crystal & space group & case & method & result \\
\hline
ScAl7N8 & Cm & Si on Sc's site, an ordered alloy & r2SCAN & r$_{min}$(Si–N), charge state q = +1 1.77 Å; silicon displacement from the lattice site in the +1 charge state 0.06 Å; r$_{min}$(Si–N), charge state q = 0 1.77 Å; silicon displacement from the lattice site in the 0 charge state 0.06 Å \\
YAl$_3$N$_4$ & Cm & Si at the Y position, an ordered alloy & r2SCAN & r$_{min}$(Si–N), charge state q = +1 1.75 Å; silicon displacement from the lattice site in the +1 charge state 0.03 Å \\